{"compound": "ilmenite-type ZnGeO3", "space_group": "R-3", "system": "(11-20) surface, 10.0 Å film", "method": "LDA", "remark": "doubtful: the cells may differ in a second way, such as a distortion that only some of them made, so their differences needn't come from the stated change", "E_vac − E_VBM [eV]": 7.60}